Simulation summary

- BeHgZn2S3Se (Cm): GGA-PBEsol CBM effective mass 0.15 mₑ
- dichlorodifluoromethane (#43): HSE06+D3 computed direct gap E$_{g}$,dir 7.627 eV
- Zn$_{2}$SnGeAsSb$_{3}$ (#1), external pressure of 1 GPa: CHGNet 0.3.0 (machine-learned potential) atomic volume 28 Å^3/atom
- HgCd$_{3}$S$_{2}$Se$_{2}$ (#160): LAK (remark: doubtful: it includes the strain energy of another functional's geometry) formation energy per atom -0.7 eV/atom
- manganese tin tantalum oxide (MnSn$_{2}$TaO$_{8}$) (#71): r2SCAN+rVV10 net spin moment 0.3 μB per atom
- magnesium cobalt iridium boride (MgCoIr$_{2}$B) (#123): PET-OMat-S (machine-learned potential) formation energy per atom -0.2 eV/atom
- LaAu$_{2}$Li$_{2}$ intermetallic (#139): MACE-MPA-0 (machine-learned potential) atomic volume 21 Å^3/atom
- Nb$_{2}$TiMo intermetallic (#123), uniaxial strain ε = +1% along [001]: GGA-PBEsol DOS within ~0.2 eV of E$_{F}$ 1.335 states/eV per atom, mean magnitude of the group velocity on the Fermi surface 3.982 10⁵ m/s, strain energy 0.472 meV per atom, longitudinal stress in uniaxial tension (+) or compression (−) 1.643 GPa